DFT results

We ran GGA-PBEsol on the (11-20) surface of Cs2HF (space group #166) (4.3 Å thick layer) and found that its electron affinity χ is 0.63 eV.